DFT results

SrTi₂O₅ [Cmcm, No. 63], temperature: 300, carriers: holes, doping: 19 | r2SCAN | share of polar phonons in the pure crystal's scattering of holes at 300 K 88 % | rate at which polar phonons scatter holes in the pure crystal at 300 K 41.5 per ps | holes' deformation potential 3.1 eV | electronic permittivity, as AMSET was given it 5.2 | static permittivity, as AMSET was given it 65.8
KTiTaO₅ [Pnma, No. 62], temperature: 300, bands: hse06, carriers: holes, doping: 19 | AMSET (r2SCAN's bands fitted to HSE06's, with spin-orbit coupling) | share of polar phonons in the pure crystal's scattering of holes at 300 K 85 % | Seebeck coefficient with 10¹⁹ holes per cm³ at 300 K by AMSET 575 μV/K
rhombohedral tin telluride, temperature: 300, bands: hse06, carriers: holes, doping: 19 | AMSET without the carriers' screening of phonons (r2SCAN's bands fitted to HSE06's, with spin-orbit coupling) | share of polar phonons in the pure crystal's scattering of holes at 300 K 76 % | rate at which polar phonons scatter holes in the pure crystal at 300 K 19.1 per ps | conductivity with 10¹⁹ holes per cm³ at 300 K by AMSET 776 S/cm | Seebeck coefficient with 10¹⁹ holes per cm³ at 300 K by AMSET 178 μV/K
Pb₃Ge₁₀Te₁₀S₃ [R3, No. 146], temperature: 300, bands: hse06, carriers: holes, doping: 19 | AMSET without the carriers' screening of phonons (r2SCAN's bands fitted to HSE06's, with spin-orbit coupling) | share of polar phonons in the pure crystal's scattering of holes at 300 K 67 % | rate at which polar phonons scatter holes in the pure crystal at 300 K 39.4 per ps | Seebeck coefficient with 10¹⁹ holes per cm³ at 300 K by AMSET 343 μV/K
α-germanium telluride [R3m, No. 160], temperature: 300, bands: hse06, carriers: holes, doping: 19 | AMSET without the carriers' screening of phonons (r2SCAN's bands fitted to HSE06's, with spin-orbit coupling) | share of polar phonons in the pure crystal's scattering of holes at 300 K 61 % | rate at which polar phonons scatter holes in the pure crystal at 300 K 14.9 per ps | Seebeck coefficient with 10¹⁹ holes per cm³ at 300 K by AMSET 249 μV/K
KBiTi₂O₆ [I4mm, No. 107], temperature: 300, bands: hse06, carriers: holes, doping: 19 | AMSET (r2SCAN's bands fitted to HSE06's, with spin-orbit coupling) | share of polar phonons in the pure crystal's scattering of holes at 300 K 55 % | rate at which polar phonons scatter holes in the pure crystal at 300 K 124.6 per ps | conductivity with 10¹⁹ holes per cm³ at 300 K by AMSET 21 S/cm | Seebeck coefficient with 10¹⁹ holes per cm³ at 300 K by AMSET 329 μV/K
wurtzite GaN [P63mc] | AMSET (r2SCAN's bands fitted to HSE06's, with spin-orbit coupling) | share of polar phonons in the pure crystal's scattering of holes at 300 K 73 % | ratio of the best axis's peak power factor with holes at 300 K by AMSET to the worst axis's at that doping 1.0 | peak power factor with holes at 300 K by AMSET along the best axis 29.4 μW/(cm K²) | conductivity with 10¹⁹ holes per cm³ at 300 K by AMSET 56 S/cm | mobility with 10¹⁹ holes per cm³ at 300 K by AMSET 35 cm²/(V s)
chalcopyrite silver indium telluride | AMSET without the carriers' screening of phonons (r2SCAN's bands fitted to HSE06's, with spin-orbit coupling) | share of polar phonons in the pure crystal's scattering of holes at 300 K 90 % | ratio of the best axis's peak power factor with holes at 300 K by AMSET to the worst axis's at that doping 1.1 | peak power factor with holes at 300 K by AMSET along the best axis 9.4 μW/(cm K²) | conductivity with 10¹⁹ holes per cm³ at 300 K by AMSET 105 S/cm | mobility with 10¹⁹ holes per cm³ at 300 K by AMSET 66 cm²/(V s)
CdSn₁₂Te₁₀S₃ [R3, No. 146], temperature: 300, bands: hse06, carriers: holes, doping: 19 | AMSET without the carriers' screening of phonons (r2SCAN's bands fitted to HSE06's, with spin-orbit coupling) | share of polar phonons in the pure crystal's scattering of holes at 300 K 77 % | rate at which polar phonons scatter holes in the pure crystal at 300 K 45.7 per ps | Seebeck coefficient with 10¹⁹ holes per cm³ at 300 K by AMSET 231 μV/K